| compound | system | method | remark | result |
|---|---|---|---|---|
| gaseous tris(dimethylamido)aluminium (Al(NMe2)3) | N atom (bonded to 2 C and Al; one of 3 alike), isolated gas-phase molecule | RPBE ΔSCF on r2SCAN+rVV10 geometries | its lab check passed, but lacked some of these elements | N 1s core-electron binding energy (CEBE) relative to vacuum after calibration to a single measured line 403.37 eV; nitrogen 1s core-electron binding energy shift (ΔCEBE) from N bonded to 3 H in gaseous NH3 -2.15 eV |
| bare, unpassivated NiSi(010) (space group No. 62, Pnma setting, b shortest) | N atom (bonded to 2 H and N) of intact adsorbed N2H4, 0.89 nm⁻² coverage | PBEsol ΔSCF on r2SCAN+rVV10 geometries | its lab check passed, but had no case like this; the thin slab distorts; the surface is metastable, as it has a lower form; at best metastable, as a reacted form is lower | binding energy E_b of the nitrogen 1s level with respect to the Fermi energy after calibration to one experimental line 399.98 eV |
| bare β-Si3N4 (0001) surface | surface N atom (bonded to 2 Si, and to Al of the adsorbate; 0.4 Å below the adsorbate-free surface's top heavy atom; one of 3 alike) beside reacted AlMe3 (split into Al (on N) and 3 × CH3 (on Si)), 0.67 nm⁻² coverage | PBEsol ΔSCF on r2SCAN+rVV10 geometries | its lab check passed, but had no case like this; the surface is metastable, as it has a lower form; other products may be lower | N 1s binding energy (referenced to the vacuum level of the adsorbate-free surface, calibrated to one measured line) 402.69 eV; N 1s binding energy shift relative to the substrate peak -0.12 eV |
| clean (10-10)-oriented AlN surface | surface N atom (bonded to 3 Al, and to Si of the adsorbate; 0.2 Å above the adsorbate-free surface's top heavy atom) beside the adsorbed product of the step SiMe3(NMe2) → SiMe3* + NMe2*, 1.08 nm⁻² coverage | r2SCAN ΔSCF on r2SCAN+rVV10 geometries | its lab check passed, but had no case like this; the product may have lower forms | N 1s binding energy (referenced to the vacuum level of the adsorbate-free surface, calibrated to one measured line) 401.90 eV; N 1s binding energy shift relative to the substrate peak 0.79 eV; N 1s core-level shift excluding final-state screening, relative to the same line of the substrate 0.64 eV; final-state (screening) contribution to the N 1s binding energy shift from the substrate line 0.15 eV |
| clean Cu(111) | N atom (bonded to 2 C and Si; one of 3 alike) of intact adsorbed SiH(NMe2)3, 1.14 nm⁻² coverage | r2SCAN ΔSCF on r2SCAN+rVV10 geometries | its lab check passed, but had no case like this; the hole is probably overscreened in this small cell | binding energy E_b of the nitrogen 1s level with respect to the Fermi energy after calibration to one experimental line 398.89 eV |
| SiO2 film on the Si(001) substrate in model 2 | added N atom (bonded to 1 H at 1.01 Å and 2 Si at 1.70 Å; 1.3 Å into the Si from the interface) at a regular Si-Si bond with added NH (charge 0; 1.4 Å into the Si from the interface) in a stack | PBEsol ΔSCF on HSE06 geometries | atoms' shifts narrowly missed their lab check; one small model of the interface | E_B(N 1s) relative to the Si VBM, calibrated with one experimental line 397.54 eV |
| OH-terminated m-HfO2(-111) (terminal OH: 2.3 nm⁻², bridging OH: 2.3 nm⁻²) | N atom (bonded to 3 H, and to Hf of the surface; donating an H bond to O) of intact adsorbed NH3, 0.76 nm⁻² coverage | r2SCAN ΔSCF on r2SCAN+rVV10 geometries | its lab check passed, but had no case like this | N 1s binding energy (referenced to the vacuum level of the adsorbate-free surface, calibrated to one measured line) 405.07 eV |
| (2×1)-reconstructed Si(100) surface with one Si–NH2 and one Si–H per dimer, all Si–NH2 on the same side of the row | surface N atom (bonded to 2 H and Si, and to Hf of the adsorbate; 0.1 Å above the adsorbate-free surface's top heavy atom) beside the adsorbed product of the step N-H* + HfCl4 → N-HfCl3* + HCl, 0.85 nm⁻² coverage | HSE06 ΔSCF on r2SCAN+rVV10 geometries | its lab check passed, but had no case like this; the product may have lower forms | N 1s binding energy (referenced to the vacuum level of the adsorbate-free surface, calibrated to one measured line) 403.53 eV |
| α-cristobalite SiO2(101) with 4.9 single silanols per nm² | N atom (in a molecule with no bond to the surface; bonded to H, C and Si; accepting an H bond from O, donating an H bond to O; one of 2 alike) of intact adsorbed SiH2(NHtBu)2, coverage 0.61 per nm² | r2SCAN ΔSCF on r2SCAN+rVV10 geometries | its lab check passed, but had no case like this | N 1s binding energy (referenced to the vacuum level of the adsorbate-free surface, calibrated to one measured line) 404.15 eV |
| clean Mo(110) | N atom (bonded to N, and to 3 Mo of the surface) of intact adsorbed N2O, 0.89 nm⁻² coverage | PBEsol ΔSCF on r2SCAN+rVV10 geometries | at best metastable, as a reacted form is lower | binding energy E_b of the nitrogen 1s level with respect to the Fermi energy after calibration to one experimental line 398.15 eV |
| clean (100)-oriented TiN surface | surface N atom (bonded to 5 Ti, and to Zr of the adsorbate; 0.1 Å above the adsorbate-free surface's top heavy atom) beside intact adsorbed ZrCl4, 0.86 nm⁻² coverage | RPBE ΔSCF on r2SCAN+rVV10 geometries | its lab check passed, but had no case like this | binding energy E_b of the nitrogen 1s level with respect to the Fermi energy after calibration to one experimental line 397.65 eV; N 1s binding energy shift relative to the substrate peak 0.43 eV |
| gaseous ethylenediamine | N atom (bonded to 2 H and C; N-C 1.46 Å), isolated gas-phase molecule | PBEsol ΔSCF on r2SCAN+rVV10 geometries | - | N 1s core-electron binding energy (CEBE) relative to vacuum after calibration to a single measured line 404.55 eV; nitrogen 1s core-electron binding energy shift (ΔCEBE) from N bonded to 3 H in gaseous NH3 -0.97 eV |
| bare, distorted (100) surface of cubic TaN | N atom (bonded to 2 C and Si, and to Ta of the surface) of intact adsorbed SiMe3(NMe2), 0.65 nm⁻² coverage | PBEsol ΔSCF on r2SCAN+rVV10 geometries | its lab check passed, but had no case like this; the thin slab distorts; the surface is metastable, as it has a lower form; the slab is probably too thin, so it may be 0.4 eV off; at best metastable, as a reacted form is lower; the hole is probably overscreened in this small cell | binding energy E_b of the nitrogen 1s level with respect to the Fermi energy after calibration to one experimental line 400.71 eV; N 1s binding energy shift relative to the substrate peak 2.07 eV |
| bare Ru(0001) | N atom (in C6H18N3Si; bonded to 2 C and Si) of reacted SiH(NMe2)3 (split into C6H18N3Si (on Ru) and H (on Ru)), coverage 0.99 per nm² | PBEsol ΔSCF on r2SCAN+rVV10 geometries | its lab check passed, but had no case like this; other products may be lower; the hole is probably overscreened in this small cell | binding energy E_b of the nitrogen 1s level with respect to the Fermi energy after calibration to one experimental line 398.51 eV |
| clean Ir(111) | N atom (bonded to N and C, and to Ir of the surface) of intact adsorbed benzotriazole, 0.98 nm⁻² coverage | PBEsol ΔSCF on r2SCAN+rVV10 geometries | its lab check passed, but had no case like this | binding energy E_b of the nitrogen 1s level with respect to the Fermi energy after calibration to one experimental line 398.90 eV |
| bare CoSi2(111), ending in a Si-Co-Si trilayer | N atom (bonded to 2 C and Si, and to Si of the surface; one of 2 alike) of intact adsorbed SiH2(NEt2)2, coverage 0.91 per nm² | RPBE ΔSCF on r2SCAN+rVV10 geometries | its lab check passed, but had no case like this; partly dissociated, with a bond stretched by over 18%; at best metastable, as a reacted form is lower | binding energy E_b of the nitrogen 1s level with respect to the Fermi energy after calibration to one experimental line 398.48 eV |
| clean α-Al2O3(0001) | N atom (bonded to H and 2 C) of intact adsorbed pyrrole, 0.73 nm⁻² coverage | HSE06 ΔSCF on r2SCAN+rVV10 geometries | - | N 1s binding energy (referenced to the vacuum level of the adsorbate-free surface, calibrated to one measured line) 405.92 eV |
| gaseous trisilylamine (SiH3(NSi2H6)) | N atom (bonded to 3 Si), isolated gas-phase molecule | r2SCAN ΔSCF on r2SCAN+rVV10 geometries | - | N 1s core-electron binding energy (CEBE) relative to vacuum after calibration to a single measured line 403.87 eV; nitrogen 1s core-electron binding energy shift (ΔCEBE) from N bonded to 3 H in gaseous NH3 -1.65 eV; initial-state N 1s chemical shift referenced to N bonded to 3 H atoms in the free NH3 molecule 0.22 eV; N 1s core-level shift minus its initial-state part, relative to N bonded to 3 H in gas-phase NH3 -1.87 eV |
| bare, unpassivated (-111) surface of the monoclinic polymorph of ZrO2 | N atom (bonded to 2 C and Hf, and to Zr of the surface; one of 2 alike) of intact adsorbed Hf(NMe2)4, 0.75 nm⁻² coverage | r2SCAN ΔSCF on r2SCAN+rVV10 geometries | its lab check passed, but had no case like this | N 1s binding energy (referenced to the vacuum level of the adsorbate-free surface, calibrated to one measured line) 402.65 eV |
| nitrided SiO2 on 4H-SiC(11-20) | N atom (bonded to 3 Si at 1.73 to 1.89 Å; 1.9 Å from the defect's centre; 0.9 Å into the 4H-SiC from the interface) at a Si dangling bond (backed by two C and one N) (charge -1; 0.4 Å into the 4H-SiC from the interface) in a stack | HSE06 ΔSCF | atoms' shifts narrowly missed their lab check; one small model of the interface | N 1s binding energy relative to the 4H-SiC valence band maximum, calibrated to one measured line 394.75 eV |
| hydroxyl-covered β-Ga2O3(010) slab with 5.8 terminal and 5.8 bridging OH per nm² of surface | N atom (in C6H6N; bonded to H and C, and to Ga of the surface) of the adsorbed product of the step OH* + aniline → NHPh* + H2O, 0.73 nm⁻² coverage | PBEsol ΔSCF on r2SCAN+rVV10 geometries | its lab check passed, but had no case like this; the product may have lower forms | N 1s binding energy (referenced to the vacuum level of the adsorbate-free surface, calibrated to one measured line) 402.44 eV |
| bare C54-TiSi2(001) | N atom (in C2H6N; bonded to 2 C, and to Si of the surface) of reacted Sn(NMe2)4 (split into C2H6NSn (on Si and Ti), 2 × C2H6N (on Ti) and C2H6N (on Si)), coverage 0.64 per nm² | PBEsol ΔSCF on r2SCAN+rVV10 geometries | its lab check passed, but had no case like this; the thin slab distorts; the surface is metastable, as it has a lower form; other products may be lower | binding energy E_b of the nitrogen 1s level with respect to the Fermi energy after calibration to one experimental line 398.64 eV |
| a-InGaZnO4 (6.9 OH/nm²) | N atom (in C10H31N5Ta; bonded to 2 C and Ta; one of 3 alike) of reacted Ta(NMe2)5 (turned into C10H31N5Ta (with H from the slab, on Ga and O)), 0.86 nm⁻² coverage | HSE06 ΔSCF on r2SCAN+rVV10 geometries | its lab check passed, but had no case like this; one small patch, and a learned potential made the glass; the surface is metastable, as it has a lower form; other products may be lower | N 1s binding energy (referenced to the vacuum level of the adsorbate-free surface, calibrated to one measured line) 403.04 eV |
| pristine (0001) facet of hexagonal-phase La2O3 | N atom (in C2H6N; bonded to 2 C, and to 2 La of the surface) of the adsorbed product of the step SiMe3(NMe2) → SiMe3* + NMe2*, 0.83 nm⁻² coverage | PBEsol ΔSCF on r2SCAN+rVV10 geometries | its lab check passed, but had no case like this; the product may have lower forms; a little less sure, as it converged slowly | N 1s binding energy (referenced to the vacuum level of the adsorbate-free surface, calibrated to one measured line) 401.81 eV |
| clean Rh(111) | N atom (bonded to 2 C and Zr, and to Rh of the surface; one of 3 alike) of intact adsorbed Zr(NMe2)4, 1.01 nm⁻² coverage | PBEsol ΔSCF on r2SCAN+rVV10 geometries | its lab check passed, but had no case like this | binding energy E_b of the nitrogen 1s level with respect to the Fermi energy after calibration to one experimental line 398.63 eV |
| orthorhombic Hf0.5Zr0.5O2 between TiN(111) electrodes with 5.6 more O per nm² | N atom (bonded to 6 Ti at 2.04 to 2.10 Å; 3.0 Å from the defect's centre; 1.1 Å into the electrode from the electrode's outer plane that the polarization points towards) at O on N's site (1.1 Å into the electrode from the electrode's outer plane that the polarization points towards) in a stack | r2SCAN ΔSCF | atoms' shifts narrowly missed their lab check; one small model of the interface; the oxide has a head-to-head domain wall | binding energy of the nitrogen 1s core level from the Fermi energy, calibrated using one experimental line 397.81 eV; N 1s core-level shift relative to the mean binding energy inside the defect-free electrode 0.84 eV |
| hydroxylated (0001) surface of wurtzite ZnO with 5.6 bridging OH groups per nm² | N atom (in C6H18HfN3; bonded to 2 C and Hf, and to Zn of the surface; one of 2 alike) of the adsorbed product of the step O-H* + Hf(NMe2)4 → O-Hf(NMe2)3* + HNMe2, 0.92 nm⁻² coverage | PBEsol ΔSCF on r2SCAN+rVV10 geometries | its lab check passed, but had no case like this; the slab has an unscreened polarization field; the slab's own field lowers the top's lines by roughly 0.2 eV against the substrate's; the product may have lower forms | N 1s binding energy (referenced to the vacuum level of the adsorbate-free surface, calibrated to one measured line) 401.13 eV |
| clean W(110) | N atom (in C6H15NSi; bonded to 2 C and Si, and to W of the surface) of reacted SiH3(NiPr2) (split into C6H16NSi (on W) and H (on W)), 0.88 nm⁻² coverage | r2SCAN ΔSCF on r2SCAN+rVV10 geometries | its lab check passed, but had no case like this; other products may be lower | binding energy E_b of the nitrogen 1s level with respect to the Fermi energy after calibration to one experimental line 398.54 eV |
| SiO2-on-GaN heterostructure with (1-100) substrate orientation | mean line of the regular N atoms inside the GaN in a stack | PBEsol ΔSCF on HSE06 geometries | one small model of the interface | N 1s binding energy relative to the GaN VBM, calibrated to one measured peak 396.25 eV |
| clean (110)-oriented RuAl surface | N atom (bonded to 2 C and Sn; one of 2 alike) of intact adsorbed Sn(NMe2)4, 1.00 nm⁻² coverage | r2SCAN ΔSCF on r2SCAN+rVV10 geometries | its lab check passed, but had no case like this; partly dissociated, with a bond stretched by over 18%; at best metastable, as a reacted form is lower | binding energy E_b of the nitrogen 1s level with respect to the Fermi energy after calibration to one experimental line 397.72 eV |
| gaseous imidazole | N atom (bonded to 2 C), isolated gas-phase molecule | r2SCAN ΔSCF on r2SCAN+rVV10 geometries | - | N 1s core-electron binding energy (CEBE) relative to vacuum after calibration to a single measured line 404.33 eV; nitrogen 1s core-electron binding energy shift (ΔCEBE) from N bonded to 3 H in gaseous NH3 -1.19 eV; initial-state N 1s chemical shift referenced to N bonded to 3 H atoms in the free NH3 molecule 0.07 eV; N 1s core-level shift minus its initial-state part, relative to N bonded to 3 H in gas-phase NH3 -1.26 eV |